Calculated properties

With r2SCAN meta-GGA, we obtain for a neutral Sr vacancy defect in strontiofluorite (strontium fluoride) (under strontium-rich conditions) a defect formation energy of 15.18 eV.
Calculations on a neutral Pt vacancy defect in Mg2Pt5Ga in Pbam (2b site (0, 0, 0.5), under Pt-rich conditions) with r2SCAN meta-GGA yield a defect formation energy of 1.40 eV.
Calculations on a neutral Pd vacancy defect in YPd2Ga in Pnma (under palladium-rich conditions) with r2SCAN meta-GGA yield a defect formation energy of 1.95 eV.
With r2SCAN meta-GGA, we obtain for a neutral O vacancy in monoclinic Gd2O3 in C2/m (site 2a at 0 0 0, O-rich) a defect formation energy of 6.61 eV.
With r2SCAN meta-GGA, we obtain for a neutral Pd vacancy defect in LaPd in Cmcm (under palladium-rich conditions) a defect formation energy of 1.96 eV.
With r2SCAN meta-GGA, we obtain for a neutral Mo vacancy defect in MoAl12 in Im-3 (under molybdenum-rich conditions) a defect formation energy of 2.65 eV.
With r2SCAN+rVV10, we obtain for a neutral Zn vacancy defect in ordered Mg0.5Zn0.5Se in Cm (under Zn-rich growth conditions, 2a site at x = 0.75, y = 0, z = 0.25) a defect formation energy of 4.12 eV.
Calculations on a neutral Ti vacancy in Ti2Ga in P63/mmc (site 2a at 0 0 0, Ti-rich) with r2SCAN meta-GGA yield a defect formation energy of 1.71 eV.